Within DFT (r2SCAN), InGaZnO4 (R3m) with Ti on 6.25% of the In sites (7.7×10²⁰ cm⁻³) (crystal with Ga and Zn in separate layers, periodic array of neutral dopants, at the undoped r2SCAN lattice, no spin-orbit coupling) (remark: not checked against measurements) is found to have a mean energy of the second-lowest Ti d level in the conduction band (above the valence band edge) of 2.87 eV, a bottom of the second-lowest Ti d level in the conduction band (above the valence band edge) of 2.78 eV, a top of the second-lowest Ti d level in the conduction band (above the valence band edge) of 2.98 eV, a filling of the second-lowest Ti d level in the conduction band of 0.0 % and a share on Ti of the second-lowest Ti d level in the conduction band of 79 %.
the Σ5 (430)/(100)[001] asymmetric tilt grain boundary in fluorite CoSi2 was studied in LDA + Landauer transport (remark: the same calculation in r2SCAN missed its lab check on pure metals' clean boundaries; its magnetic state is unsure), where its RA_↑ equals 4.95 fΩ m² and its spin-down specific resistance equals 4.95 fΩ m².